Calculated properties

A15 SnNb3 (space group Pm-3n, cubic), Mo_Sn center, on 1 of 8 sublattice sites by DFT-PBEsol → substitution energy 0.37 eV
Mn5Ni (space group P-62m) by DFT-PBEsol → lowest optical phonon at the zone centre (negative if imaginary) 193.8 cm⁻¹
Pd2FeO6 (space group P-31m, trigonal) by hybrid DFT (HSE06) → largest spin moment on one atom 2.234 μB
GaTi2N MAX phase, (10-10) face, 7.7 Å thick film by DFT (r2SCAN) → mean distance to the nearest neighbour 2.201 Å, distance between the film's outermost nuclei 6.949 Å, shortest distance between two atoms 2.023 Å
CoGe (space group Pnma), (100) surface, 10.7 Å film by hybrid DFT (HSE06) → spin polarisation near the Fermi level 31.45 %, largest spin moment on one atom 1.883 μB
Cu4Sr3As4 (space group P-3m1, trigonal), V_Cu^{0} center (3-fold site), 33-atom cell, chemical potentials of the pure elements by DFT (r2SCAN) → formation energy 0.59 eV
ordered In0.6Al0.3Ga0.1P0.4As0.6 (space group Pm, monoclinic) by hybrid DFT (HSE06) → density 4.690 g/cm³, mean distance to the nearest neighbour 2.497 Å, lattice constant a 7.153 Å, lattice constant b 4.131 Å, lattice constant c 17.10 Å, β of the conventional cell 98.01 °
ZrPt2S3Se3 (space group P3m1), Cl substituting for Se (site 2 of 3), 1 in 12 by rVV10 → density of states within about 0.4 eV of the Fermi level 0.263 states/eV per atom
ScMoNi6 (space group Pmm2), Cr substituting for Mo, 1 in 4 by BEEF-vdW (remark: doubtful: it includes the strain energy of another functional's geometry) → substitution energy 0.45 eV
τ-AlMn, W_Mn center, on 1 of 16 sublattice sites by DFT (r2SCAN) → density of states within about 0.4 eV of the Fermi level 0.538 states/eV per atom, spin polarisation near the Fermi level -31.75 %, net spin moment of the cell 41.95 μB, largest spin moment on one atom 2.998 μB
Mg2ZnBN3 (space group P63/mmc), neutral B vacancy, 42-atom cell, from the pure elements by DFT-PBEsol → formation energy 5.27 eV
NbTlBa2O6 (space group R-3, rhombohedral), V_Ba^{0} center, 40-atom cell, chemical potentials of the pure elements by r²SCAN+rVV10 → formation energy 10.17 eV
ordered PtNi3Ge1.5Si2.5 (space group Pm, monoclinic), B_i^{0} center, 32-atom host supercell by DFT-PBEsol → density of states within about 0.4 eV of the Fermi level 0.325 states/eV per atom
Mg4SeO3 (space group Pm-3m, cubic) by LAK → electron effective mass 0.30 electron masses
Y6Sb5Se (space group C2/m, monoclinic), (0 1 0) face, 12.8 Å thick film by MACE-MPA-0 (machine-learned potential) → surface energy 1.04 J/m²
Y2RuCo (space group Fm-3m), (110) surface, 14.1 Å film by WC → density of states within about 0.2 eV of the Fermi level 0.951 states/eV per atom